{"formula": "PtSi2", "sg": "Pnnm", "case": "Ga-on-Si substitution, site fraction 1/16", "xc": "DFT (LDA)", "remark": "doubtful: it includes the strain energy of another functional's geometry", "substitution energy [eV]": 0.28}